{"formula": "tetragonal SrCaMnO4", "sg": "#107", "case": "neutral Sr vacancy, 28-atom supercell, referenced to the pure elements", "xc": "r2SCAN", "energy of formation [eV]": 9.34}
{"formula": "Ni6HfGe4", "sg": "P-6m2", "case": "neutral Ge vacancy (6-fold site), 33-atom cell, from the pure elements", "xc": "HSE06", "remark": "doubtful: it includes the strain energy of another functional's geometry", "energy of formation [eV]": 2.38}
{"formula": "trigonal Mo2CuAl9", "sg": "#149", "case": "neutral Al vacancy (site 3 of 4), 36-atom supercell, referenced to the pure elements", "xc": "PET-MAD-S 1.6 (machine-learned potential)", "energy of formation [eV]": 1.78}
{"formula": "tetragonal Pd6CuGa", "sg": "#123", "case": "neutral Pd vacancy (site 1 of 2), 32-atom supercell, referenced to the pure elements", "xc": "r2SCAN", "energy of formation [eV]": 1.09}
{"formula": "In5Ga2P5As2", "sg": "Cm", "case": "neutral Ga-on-In antisite (site 3 of 5), 42-atom cell, from the pure elements", "xc": "HSE06", "remark": "doubtful: it includes the strain energy of another functional's geometry", "energy of formation [eV]": -0.22}
{"formula": "tetragonal Ti5GaSi2", "sg": "#140", "case": "neutral Ti vacancy (14-fold site), 32-atom supercell, referenced to the pure elements", "xc": "r2SCAN+D3(BJ)-ATM", "remark": "doubtful: it includes the strain energy of another functional's geometry", "energy of formation [eV]": 3.08}
{"formula": "trigonal LaPdTl", "sg": "#157", "case": "neutral N interstitial, 27-atom supercell, referenced to the pure elements", "xc": "r2SCAN", "energy of formation [eV]": -0.65}
{"formula": "SnSi3O8", "sg": "C2", "case": "neutral O vacancy (site 1 of 4), 24-atom cell, from the pure elements", "xc": "SevenNet-0+D3(BJ) (machine-learned potential)", "energy of formation [eV]": 5.21}
{"formula": "trigonal YSc3Zn8", "sg": "#156", "case": "neutral Zn on the Sc site (next to 3 Sc, 1 Y and 12 Zn), 36-atom supercell, referenced to the pure elements", "xc": "PET-OMat-S (machine-learned potential)", "energy of formation [eV]": 0.56}
{"formula": "PtPd9Ag2", "sg": "P4/mmm", "case": "neutral Ag-on-Pd antisite (site 2 of 4), 24-atom cell, from the pure elements", "xc": "HSE06", "remark": "doubtful: it includes the strain energy of another functional's geometry", "energy of formation [eV]": -0.17}
{"formula": "monoclinic ordered Ga0.875Al0.125P", "sg": "#6", "case": "neutral H interstitial, 32-atom supercell, referenced to the pure elements", "xc": "PBEsol", "energy of formation [eV]": 1.80}
{"formula": "tetragonal VMnNi14", "sg": "#123", "case": "neutral B interstitial, 32-atom supercell, referenced to the pure elements", "xc": "PBEsol", "energy of formation [eV]": -0.14}
{"formula": "hexagonal Mg2RhAl3", "sg": "#194", "case": "neutral Mg on the Rh site, 36-atom supercell, referenced to the pure elements", "xc": "PBEsol", "energy of formation [eV]": 2.83}
{"formula": "Pb2Cd2S3Te", "sg": "P1", "case": "neutral S vacancy (site 2 of 3), 32-atom cell, from the pure elements", "xc": "r2SCAN+rVV10", "energy of formation [eV]": 2.52}
{"formula": "tetragonal Ru2NiCuAl2", "sg": "#99", "case": "neutral Ni on the Cu site, 24-atom supercell, referenced to the pure elements", "xc": "mBEEF", "remark": "doubtful: it includes the strain energy of another functional's geometry", "energy of formation [eV]": -0.15}
{"formula": "orthorhombic K2SiAs2", "sg": "#72", "case": "neutral H interstitial, 30-atom supercell, referenced to the pure elements", "xc": "LDA", "remark": "doubtful: it includes the strain energy of another functional's geometry", "energy of formation [eV]": 0.98}